Computed values

- F2 on low-cristobalite SiO2(101) with OSiMe3 and OH densities of 2.4 and 2.4 per nm², respectively, associative (non-dissociative) adsorption at 0.61 nm⁻²: HSE06-D3//r2SCAN+rVV10 (remark: not checked against measurements; one of several forms of this termination; at best metastable, as a reacted form is lower in r2SCAN+rVV10) E_ads (negative for stable adsorption) -0.05 eV
- unsupported 8-cation-layer (011) slab cleaved from ferroelectric o-HfO2 (Pca21), polar axis [001], (1×2) surface cell of 74 Å² with 3 × (OH⁻ adsorbed on the P+ surface, H⁺ on the P− surface): r2SCAN+rVV10 (remark: not checked against measurements; includes the effect of the field from its faces' net charge; it may have no barrier to the lower form; rough, as the bare film leaves this phase; only metastable) reaction energy ΔE per +/− charge pair deposited on the surfaces of the adsorbate-free slab, with H2O as reactant (negative if downhill) -1.292 eV
- atomic Cl adsorbed on Si-terminated MnP-type RhSi(011) (axes b < a < c): detailed balance with unit sticking on optB88-vdW//rev-vdW-DF2 (remark: the same calculation in rev-vdW-DF2 missed its lab check on binding energies) log10 of the thermal desorption rate constant k_des in s⁻¹ at 200 °C -24.2, log10 of the thermal desorption rate constant k_des in s⁻¹ at 300 °C -17.5, log10 of the thermal desorption rate constant k_des in s⁻¹ at 400 °C -12.8
- one HF molecule interacting with a free-standing graphene sheet with a ring hexavacancy whose 6 edge atoms are each bonded to one H atom, at the TS for diffusion through the layer: r2SCAN+rVV10 harmonic frequency of the adsorbate's highest mode (frozen substrate) 3851 cm-1, harmonic vib. freq. of the guest (2nd highest, frozen host) 480 cm-1, 3rd highest harmonic vibrational frequency of the guest (sheet fixed) 367 cm-1, 4th highest harmonic vibrational frequency of the guest with the sheet fixed 281 cm-1, 5th highest harmonic vibrational frequency of the guest with the sheet fixed 241 cm-1, imaginary wavenumber along the reaction path (frozen sheet) 119 cm-1
- amorphous In-Ga-Zn oxide (In:Ga:Zn = 3:1:2), In atom (with a share of the trapped electrons; neighbours O at 2.07, 2.13, 2.27 and 2.34 Å; nearest metal In at 2.97 Å; 1.72 Å from the defect) at an O vacancy (charge 0; the missing O was bonded to 4 In; nearest metals In at 1.7 Å, In at 2.1 Å, In at 2.2 Å, In at 2.4 Å and Ga at 3.4 Å): r2SCAN ΔSCF (remark: not checked against measurements; a learned potential made the glass; includes a lasting rearrangement of the glass) indium 3d core-level binding energy minus its mean value in the film without defects -0.66 eV
- interstitially incorporated Mo in amorphous Al2O3, +4 charge state, Fermi level at the middle of the gap, averaged over supercells using the most stable site in each: r2SCAN (remark: not checked against measurements; a learned potential made the glass) incorporation energy with respect to bulk Mo 3.40 eV, formation energy with μ_Mo set to the energy of an isolated Mo atom -2.21 eV
- gaseous Ag(Me-amd), name: (N,N'-dimethylacetamidinato)silver: B2GP-PLYP-D3(BJ)//ωB97X-D3(BJ) (remark: not checked against measurements) vertical IE 6.91 eV, adiabatic ionisation potential (AIP) 6.73 eV, vertical electron affinity 0.53 eV, adiabatic electron affinity including structural rearrangement of the anion 0.93 eV, vertical electron detachment energy of the rearranged anion 1.58 eV
- Ir [Fm-3m], free-standing 0.45 nm diameter [110] nanowire, 3 atoms per repeat: r2SCAN (remark: the relaxation wasn't fully converged; magnetic here, unlike the bulk, perhaps spuriously; functionals differ widely on its moments; a lower magnetic state may have been missed) maximum atomic magnetic moment 0.78 μB, minimum local magnetic moment (negative if antiparallel to the largest) 0.42 μB, sum of local magnetic moments per 3-atom cell 1.62 μB
- amorphous In-Ga-Zn oxide (In:Ga:Zn = 1:2:1), O atom (neighbours Ga at 1.91 Å (which has 3 O), Zn at 1.97 Å (4 O), Zn at 2.04 Å (4 O), In at 2.47 Å (6 O); 3.07 Å from the defect) at an O vacancy (charge +1; the missing O was bonded to 1 In and 2 Ga; nearest metals Ga at 1.6 Å, Ga at 2.8 Å, In at 2.8 Å, In at 2.9 Å and Zn at 3.2 Å): LAK on r2SCAN geometries (remark: a learned potential made the glass; this form is never the stable one in HSE06) s-projected atomic spin population (PAW sphere) 0.005 electrons, spin-up minus spin-down p occupancy of the atom's PAW sphere 0.055 electrons
- cyclo[CH2CH2CH2CH2CH2CH2CHCH](ads) on Ru(0001): rev-vdW-DF2 d(C_ads–Ru_surf), shortest 2.18 Å, d(H_ads–Ru_surf), shortest 1.90 Å, longest C-H bond length in the adsorbate 1.17 Å, longest C-C bond length in the adsorbate 1.54 Å
- the gas-phase reaction HfCpCl3 + Si(NH2)3 → HfCpCl2 + SiCl(NH2)3, second reactant: a molecular model of a K centre, which is a threefold Si with an unpaired electron; surface modeled: silicon nitride: ωB97X-D3(BJ) internuclear separation of the reacting Hf–Cl bond in the first reactant 2.35 Å, MBO of the reacting Hf–Cl bond in reactant 1 1.10, atomic charge of Hf in the first reactant from Hirshfeld population analysis 0.56 e
- Cu2O(100) slab with 5.6 bridge-bonded OH per nm² (native Cu oxide model), reaction C3H9OSi* + H* → C3H10OSi at a full inhibitor layer of (dimethylamino)trimethylsilane (bound by SiMe3(NMe2) + H* → SiC3H9* + C2H7N; 2.8 per nm²), A = 1.43 nm² per cell: transition-state theory on HSE06-D3(BJ)//r2SCAN+rVV10 (remark: r2SCAN+rVV10 missed its lab check on layers' densities and losses; a lower path may exist; an unconfirmed saddle; with estimated vibrations) log10(r_net / s⁻¹) per site at 150 °C, competing reactions neglected -24.9, log10(r_net / s⁻¹) per site at 250 °C, competing reactions neglected -16.5, log10(r_net / s⁻¹) per site at 350 °C, competing reactions neglected -10.8, log10(r_net / s⁻¹) per site at 450 °C, competing reactions neglected -6.7